Compound, Space group, System, Method, Remark, Result, measured
W2Al2S3O5, #1, -, DFT (PBEsol), -, "mean density of states in a window of roughly ±0.4 eV centred on EF 0.337 states/eV per atom; modulus of rigidity (Hill average) 62.81 GPa; Young's modulus (Voigt–Reuss–Hill average) 163.2 GPa; highest Gamma-point phonon wavenumber of the calculated cell 837.4 cm-1; E_mix (ref. WAlO4 and WAlS4, both P21/c) 172.2 meV/atom; ν (Hill average) 0.299", -
thallium gallium aluminum nitride Tl2Ga2AlN5, #160, -, DFT (PBEsol), -, formation enthalpy -0.05 eV/atom, -
SnGeS4, Cmmm, -, DFT (PBEsol), -, formation enthalpy -0.15 eV/atom, -
Mg-Cu-Al compound MgCuAl, #74, -, DFT (r2SCAN), -, mean density of states in a window of roughly ±0.2 eV centred on EF 0.217 states/eV per atom; direction-averaged ωp 5.429 eV; directionally averaged resistivity–mean free path product 16.95 10⁻¹⁶ Ω m², -
B4P2AsSb, P-4m2, -, hybrid DFT (HSE06), -, CBM effective mass 0.30 m₀, -
ScNi5Al4, P4/mmm, -, MACE-MPA-0 (machine-learned potential), -, compression modulus 149 GPa, -
Sr2Au3Ge, R-3m, -, optB88-vdW, -, formation enthalpy -0.60 eV/atom, -
strontium silver silicide SrAg3Si2, #191, -, DFT (r2SCAN), -, crystal density 6.434 g/cc; mean NN distance 2.768 Å; a-axis lattice constant 5.845 Å; lattice parameter c 4.077 Å; Ag-site bond length averaged over the 4 nearest neighbours 2.646 Å, -
Ca-Ga compound CaGa6, #123, -, PET-MAD-S 1.6 (machine-learned potential), without LO-TO splitting, top zone-centre optical mode 275 cm-1, -
NbAu5, Cmmm, -, DFT (r2SCAN), without LO-TO splitting, top zone-centre optical mode 163 cm-1, -
gallium phosphide GaP, #36, -, DFT (r2SCAN), -, compression modulus 88 GPa, "GaP (zincblende, F-43m): bulk modulus = 90 GPa (300 K)"
ZrAuGa2, P4/mmm, at 1.5 GPa, hybrid DFT (HSE06), -, volume per atom 17.3 Å³ per atom, -